Calculations on Zn3CuRuNi [Amm2, #38] with r²SCAN yield a K0 of 168 GPa.
With r²SCAN, we obtain for Pt8ReO32PS6 [P-4, #81] a K0 of 33 GPa.
Calculations on Ir2Si3S3 [R-3] with r²SCAN yield a K0 of 148 GPa.
Calculations on MgZn2-type Ni3Mo2Si with r²SCAN yield a K0 of 263 GPa.